First-principles data

C substituting for Si at the metastable form of the coincidence interface of Si-terminated NiSi2(111) with N-terminated TiN(111), one solute atom per 0.88 nm², with TiN strained -2.8% and -2.8% to fit a 7:12 surface-cell match at 10.9° rotation; GGA-PBEsol (remark: the same calculation in r2SCAN missed its lab check; an idealized interface, with no sites tried inside the TiN; the clean interface may be only metastable; the conductor would break within itself first; the fracture surfaces are metastable); ΔW_sep per solute atom (Rice-Wang), solute on the TiN fracture surface, negative for embrittlement -2.39 eV
Al-site Co at the coincidence interface of RhAl(110) on O-terminated α-quartz SiO2(0001), one solute atom per 1.25 nm², with SiO2 strained 0.9% and -1.1% to fit a 10:6 surface-cell match at 0° rotation; r²SCAN (remark: this method missed its lab check; an idealized interface, with no sites tried inside the SiO2; the partner has distorted; the conductor would break within itself first; the fracture surfaces are metastable; the bare oxygen-rich face may have a lower form); ΔW_sep per solute atom (Rice-Wang), solute on the RhAl fracture surface, negative for embrittlement -0.80 eV; change in work of separation per unit area, solute on the RhAl fracture surface -0.10 J/m2
interfacial Sc at coincident Mo(110)/TiN(001), one solute atom per 0.84 nm², with TiN strained -1.9% and -4.1% to fit a 12:10 surface-cell match at 26.2° rotation; r²SCAN (remark: this method missed its lab check; an idealized interface, with no sites tried inside the TiN; the fracture surfaces are metastable); Rice-Wang change in work of separation per solute atom, solute on the Mo fracture surface (negative if embrittling) -0.69 eV; work of separation with solute minus that without, per area (solute on the Mo side of the fracture) -0.13 J/m2
Ru substituting for Si at the coincidence interface of tetragonal WSi2(110) with Si-terminated 3C-SiC(111), one solute atom per 0.71 nm², with SiC strained -1.7% and -2.5% to fit a 4:9 surface-cell match at 0.2° rotation; r²SCAN (remark: this method missed its lab check; an idealized interface, with no sites tried inside the SiC; includes a transfer of charge that parted faces wouldn't have); ΔW_sep per solute atom (Rice-Wang), solute on the SiC fracture surface, negative for embrittlement 1.38 eV; change in work of separation per unit area, solute on the SiC fracture surface 0.31 J/m2
O at the fcc Al Σ5 (210)[001] symmetric tilt GB, area per solute atom of 0.89 nm²; GGA-PBEsol (remark: only its sign in r2SCAN was checked against measurements); Rice-Wang ΔW_sep per solute, no solute migration to a better surface site after cleavage (< 0 embrittling) -0.31 eV
hydrogen at the coincidence-lattice interface of iridium (111) with the (0001) face of β-phase Si3N4, one solute atom per 1.60 nm², with Si3N4 strained 3.2% and 3.2% to fit a 25:3 surface-cell match at 30° rotation; RPBE (remark: the same calculation in r2SCAN missed its lab check; an idealized interface, with no sites tried inside the Si3N4; the fracture surfaces are metastable); Rice-Wang change in work of separation per solute atom, solute on the Ir fracture surface (negative if embrittling) 0.40 eV
ruthenium at the coherent interface between copper (111) and bilayer hexagonal BN, one solute atom per 0.66 nm², with BN strained 0.7% and 0.7% to fit a 1:1 surface-cell match at 0° rotation; rev-vdW-DF2 (remark: the same calculation in r2SCAN missed its lab check; an idealized interface, with no sites tried inside the BN); Rice-Wang change in work of separation per solute atom, solute on the Cu fracture surface (negative if embrittling) 0.02 eV
Co at the Σ3 symmetric tilt boundary with (112) boundary plane and [1-10] tilt axis in fcc Rh, area per solute atom of 0.71 nm²; r²SCAN (remark: only its sign was checked against measurements); Rice-Wang embrittlement energy per solute atom, signed negative for embrittlers and positive for cohesion enhancers, solute at its lowest-energy site on either fracture surface -0.16 eV; change in work of separation per unit area (solute at its most stable site on either fracture surface) -0.04 J/m2
Ni substituting for Cu at the coincidence interface of Al-terminated θ-CuAl2(001) with O-terminated α-quartz SiO2(0001), one solute atom per 1.08 nm², with SiO2 strained 3.5% and -0.4% to fit a 3:5 surface-cell match at 15° rotation; RPBE (remark: the same calculation in r2SCAN missed its lab check; an idealized interface, with no sites tried inside the SiO2; the partner has distorted; the conductor would break within itself first; the fracture surfaces are metastable; the bare oxygen-rich face may have a lower form); ΔW_sep per solute atom (Rice-Wang), solute on the CuAl2 fracture surface, negative for embrittlement 0.14 eV
substitutional W on the Ni site at the NiAl(110)/Ru(0001) coincidence interface, 0.93 nm² of interface per solute atom, supercell with 8:15 surface cells, rotation angle 30°, in-plane strains in Ru of -0.2% and -2.2%; RPBE (remark: the same calculation in r2SCAN missed its lab check; an idealized interface, with no sites tried inside the Ru; the conductor would break within itself first); Rice-Wang change in work of separation per solute atom, solute on the Ru fracture surface (negative if embrittling) 1.15 eV
WSi2 (C11b), (114)[1-10] symmetric tilt GB, Ru on W site, area per solute atom of 0.82 nm²; RPBE (remark: not checked against measurements); Rice-Wang embrittlement energy per solute atom, signed negative for embrittlers and positive for cohesion enhancers, solute at its lowest-energy site on either fracture surface -0.21 eV
Ni-doped Σ13 (510)[001] symmetric tilt grain boundary in bcc Mo, area per solute atom of 0.76 nm²; RPBE (remark: only its sign in r2SCAN was checked against measurements); Rice-Wang embrittlement energy per solute atom, signed negative for embrittlers and positive for cohesion enhancers, solute at its lowest-energy site on either fracture surface -0.27 eV